First-principles data

[vdW-DF-C09] BaTaNb3O6 (space group #139) (remark: doubtful: it includes the strain energy of another functional's geometry): enthalpy of mixing ΔH_mix from the P4/mmm end members BaNb4O6 and BaTa4O6 = -7.941 meV atom⁻¹